DFT results

GaHfF7 [P21/c, monoclinic] / r2SCAN+rVV10 / net spin moment: 0.0 μ_B/atom
Sr2FeTi2N5 [Immm] / r2SCAN meta-GGA / calculated VBM–CBM gap: 0.5 eV
V2TcFe2AlB4 [Pmmm, orthorhombic] / a learned potential, on a structure that the potential relaxed and DFT didn't / MLIP-relaxed volume (no DFT relaxation): 9.71 Å³/atom / MLIP formation energy (MLIP-relaxed structure, no DFT relaxation): -0.374 eV per atom / MLP-predicted formation energy with respect to competing phases for a structure relaxed by the MLP only, without DFT: 175 meV per atom
CaSnGe2Se4 [P4/mmm, tetragonal] / r2SCAN+rVV10 / modulus of rigidity (G): 35 GPa / tensile modulus: 87 GPa